Calculated properties

According to DFT-r2SCAN, C3H10BaNO9P3 [No. 2] has a r2SCAN gap without the coupling of 6.51 eV.
At the DFT-r2SCAN level, ThSe2Br2 [C2/m] shows a r2SCAN gap without the coupling of 1.67 eV.
According to DFT-r2SCAN, Fr<sub>2</sub>PtH<sub>4</sub> [I4/mmm] has a r2SCAN gap without the coupling of 2.54 eV.
At the DFT-r2SCAN level, vacancy-ordered double perovskite rubidium hexabromoplatinate shows a r2SCAN gap without the coupling of 1.32 eV.
According to DFT-r2SCAN, Y<sub>4</sub>Ge<sub>3</sub>S<sub>12</sub> [R3c] has a r2SCAN gap without the coupling of 2.36 eV.
At the DFT-r2SCAN level, BaPd<sub>2</sub>S<sub>4</sub> [P2<sub>1</sub>/m] shows a r2SCAN gap without the coupling of 1.07 eV.
At the DFT-r2SCAN level, potassium formate (KHCO<sub>2</sub>) [Cmcm] shows a r2SCAN gap without the coupling of 4.79 eV.
At the DFT-r2SCAN level, Hg<sub>2</sub>P<sub>2</sub>O<sub>7</sub>·2H<sub>2</sub>O [P-1] shows a r2SCAN gap without the coupling of 2.58 eV.
According to DFT-r2SCAN, RbGe<sub>3</sub>NbO<sub>9</sub> [P-6c2] has a r2SCAN gap without the coupling of 3.98 eV.
According to DFT-r2SCAN, C<sub>11</sub>H<sub>11</sub>N<sub>3</sub>S<sub>2</sub> [P-1] has a r2SCAN gap without the coupling of 2.97 eV.
At the DFT-r2SCAN level, Sc<sub>3</sub>TeCl<sub>7</sub> [P3m1] shows a r2SCAN gap without the coupling of 2.46 eV.
At the DFT-r2SCAN level, C<sub>4</sub>H<sub>14</sub>Cl<sub>4</sub>HgN<sub>2</sub> [P2<sub>1</sub>/c] shows a r2SCAN gap without the coupling of 2.61 eV.